Crystal  Symmetry  Case  Functional  Elastic constant C$_{11}$ [GPa]  Elastic constant C$_{12}$ [GPa]  Elastic constant C$_{13}$ [GPa]  Elastic constant C$_{33}$ [GPa]  Elastic constant C$_{44}$ [GPa]
HfSiO$_{4}$  I$\bar{4}$  on the lattice of GeSiO4  DFT-PBE  40.34  11.39  21.90  27.11  -2.80